Co5MoRuW in P1 by DFT-HSE06 → calculated band gap 0.00 eV
monoclinic NiO4W, +4.5% uniaxial strain along [010], other dimensions held by DFT-r2SCAN (remark: doubtful: two programs disagree under PBEsol) → calculated band gap 1.82 eV; vs measured: unstrained NiO4W (wolframite, P2/c): band gap 2.97 eV
alpha-PbO2-type H2Mg, +1.6% uniaxial strain along [010], other dimensions held by vdW-DF-cx → calculated band gap 3.84 eV
Cd4STe4Zn in R3m by HISS → calculated band gap 1.52 eV
LaPdCuLi in R3m, +3.6% shear strain between [11-20] and [1-100] by DFT-HSE06 → calculated band gap 0.00 eV
AsAu3S4 in I-42m by DFT-HSE06 → calculated band gap 0.00 eV
Zr2S3Se in C2/m by vdW-DF2 → calculated band gap 0.56 eV
F6GeK2Mn in R-3, +2% biaxial strain in the (0001) plane, other dimensions held by DFT-HSE06 → calculated band gap 4.18 eV
TaPt2S4Te2 in C2/m, +4.5% biaxial strain in the (001) plane, other dimensions held by DFT-HSE06 → calculated band gap 0.00 eV
Cs2PdF3Br in Amm2, -2.25% biaxial strain in the (001) plane, other dimensions held by HSE12s → calculated band gap 3.72 eV
C14H4Se12 in P-1 by GW (G0W0 from r²SCAN) → calculated band gap 2.27 eV
IrRhSr2Zn4 in Amm2, +3.38% shear strain between [001] and [100] by DFT-HSE06 → calculated band gap 0.00 eV
BiNa2S2ScSe2 in P2/m, +1.5% biaxial strain in the (001) plane by LC-ωPBE → calculated band gap 6.63 eV
AuBiTe in C2/c by r²SCAN+SOC (remark: doubtful: the gap is so narrow that the bands may be crossed or inverted) → calculated band gap 0.10 eV
Ir2O6Sr in P-31m by DFT (LDA) → calculated band gap 0.00 eV
Br4GePb in C2/m by DD-r²SCANH → calculated band gap 3.56 eV
CN4Nb5 in R-3m, at 1.5 GPa by DFT-PBEsol → calculated band gap 0.00 eV
N3OTaY2 in Immm by DFT-PBEsol (remark: doubtful: the gap is so narrow that the bands may be crossed or inverted) → calculated band gap 0.10 eV
Ir2Cu2Al3 in I4mm, on the lattice of Co2Cu2Al3 by DFT-PBEsol → calculated band gap 0.00 eV
BeZrIrAl in F-43m by DFT-HSE06 → calculated band gap 0.82 eV
Fe3Mn3Pt2 in R-3m, at 1.5 GPa by HISS (remark: not the ground state) → calculated band gap 0.00 eV
BaCo2H6 in P6/mmm by HSE12 → calculated band gap 0.00 eV
La3MgMn in Pm-3m by PBEsol+DMFT → calculated band gap 0.00 eV
Cu2HgGeS2Te2 in C2 by OFR2 → calculated band gap 0.00 eV
C3H7NO2Te in P212121 by HSE06+D3(BJ) → calculated band gap 4.49 eV
CaLaPd2As2 in P-3m1 by PBEsol+SOC → calculated band gap 0.00 eV
MoNb11 in Immm, on the lattice of V11Mo by DFT-PBEsol → calculated band gap 0.00 eV
V10CuAu in C2/m, +4.5% shear strain between [010] and [100] by r²SCAN+SOC → calculated band gap 0.00 eV
Cs3NbO4 in Imm2, +1.5% biaxial strain in the (001) plane by DFT-r2SCAN → calculated band gap 3.98 eV
Ca5P8 in C2/m, +2% biaxial strain in the (001) plane by TPSS → calculated band gap 1.30 eV
CuP2U in I4/mmm by DFT (LDA) → calculated band gap 0.00 eV
GeO in I4/m by r²SCAN+rVV10 → calculated band gap 1.68 eV